Experimentally, La2SiO5 (P21/c) has a refractive index of 1.855 (at 589 nm, middle principal value).
Task: estimate the hybrid DFT (HSE06) result for La₂SiO₅ [C2/c].
Answer: ion-clamped dielectric constant 3.29, index of refraction (n) 1.82, birefringence Δn 0.046, sub-bandgap reflectance 0.084 and αe 12.8 Å³ per formula unit

Task: estimate the hybrid DFT (HSE06) result for Sr₂GeSe₄ [P2₁].
Answer: ion-clamped dielectric constant 5.26, index of refraction (n) 2.29, birefringence Δn 0.038, sub-bandgap reflectance 0.154 and αe 27.8 Å³ per formula unit

Task: estimate the hybrid DFT (HSE06) result for Pb₂TeO₅ [C2/c].
Answer: ion-clamped dielectric constant 5.02, index of refraction (n) 2.24, birefringence Δn 0.080, sub-bandgap reflectance 0.147 and αe 16.2 Å³ per formula unit

Q: What does hybrid DFT (HSE06) give for Ge₂TeSe [R3m]?
A: The ion-clamped dielectric constant is 14.7, the index of refraction (n) is 3.84, the birefringence Δn is 0.415, the sub-bandgap reflectance is 0.344 and the αe is 21.0 Å³ per formula unit.

Task: estimate the hybrid DFT (HSE06) result for SrHgGeSe₄ [Ama2].
Answer: ion-clamped dielectric constant 6.43, index of refraction (n) 2.54, birefringence Δn 0.426, sub-bandgap reflectance 0.189 and αe 29.9 Å³ per formula unit

Q: What does DFT (r2SCAN) give for YBiO₃ [Pnma]?
A: The ion-clamped dielectric constant is 5.10, the vibrational part of the static dielectric constant is 22.7, the index of refraction (n) is 2.26, the birefringence Δn is 0.069, the sub-bandgap reflectance is 0.149 and the αe is 10.4 Å³ per formula unit.

Q: What does PBEsol+U give for Y2V2O7 [Fd-3m]?
A: The ion-clamped dielectric constant is 7.05, the vibrational part of the static dielectric constant is 73.5, the index of refraction (n) is 2.65, the birefringence Δn is 0.000, the sub-bandgap reflectance is 0.205 and the αe is 19.7 Å³ per formula unit.

Task: estimate the hybrid DFT (HSE06) result for NaSbF₆ [Fm3̄m].
Answer: ion-clamped dielectric constant 1.69, index of refraction (n) 1.30, birefringence Δn 0.000, sub-bandgap reflectance 0.017 and αe 6.38 Å³ per formula unit

Q: What does hybrid DFT (HSE06) give for Ag₂SiO₃ [P2₁2₁2₁]?
A: The ion-clamped dielectric constant is 3.88, the index of refraction (n) is 1.97, the birefringence Δn is 0.016, the sub-bandgap reflectance is 0.107 and the αe is 9.42 Å³ per formula unit.

Task: estimate the DFT (r2SCAN) result for SrPd(SeO3)2 [C2/c].
Answer: ion-clamped dielectric constant 3.71, vibrational part of the static dielectric constant 3.63, index of refraction (n) 1.93, birefringence Δn 0.357, sub-bandgap reflectance 0.100 and αe 18.0 Å³ per formula unit

Task: estimate the hybrid DFT (HSE06) result for Rb₂CdP₂O₇ [P2₁/c].
Answer: ion-clamped dielectric constant 2.32, index of refraction (n) 1.52, birefringence Δn 0.027, sub-bandgap reflectance 0.043 and αe 15.3 Å³ per formula unit

Task: estimate the r²SCAN+U and HSE06 result for Mo2Si4O7(PO4)4 [P-1].
Answer: ion-clamped dielectric constant 2.58, vibrational part of the static dielectric constant 3.30, index of refraction (n) 1.61, birefringence Δn 0.084, sub-bandgap reflectance 0.054 and αe 37.6 Å³ per formula unit

Task: estimate the hybrid DFT (HSE06) result for Ag₂Cu(NO₃)₄ [P1̄].
Answer: ion-clamped dielectric constant 2.80, index of refraction (n) 1.67, birefringence Δn 0.066, sub-bandgap reflectance 0.063 and αe 21.3 Å³ per formula unit

Q: What does DFT (r2SCAN) give for ZnIn₂TiO₆ [R3]?
A: The ion-clamped dielectric constant is 4.83, the vibrational part of the static dielectric constant is 15.5, the index of refraction (n) is 2.20, the birefringence Δn is 0.115, the sub-bandgap reflectance is 0.140 and the αe is 15.5 Å³ per formula unit.

Experimentally, TlAlSiO4 (phase not stated) has a refractive index of 1.78 (at 589 nm, middle principal value).
Q: What does hybrid DFT (HSE06) give for TlAlSiO₄ [Pnma]?
A: The ion-clamped dielectric constant is 3.02, the index of refraction (n) is 1.74, the birefringence Δn is 0.031, the sub-bandgap reflectance is 0.073 and the αe is 10.1 Å³ per formula unit.

Task: estimate the DFT (r2SCAN) result for AgZrVO₅ [C2/c] (remark: has imaginary modes).
Answer: ion-clamped dielectric constant 4.55, index of refraction (n) 2.13, birefringence Δn 0.109, sub-bandgap reflectance 0.131, αe 14.9 Å³ per formula unit and highest polar LO phonon frequency 918 1/cm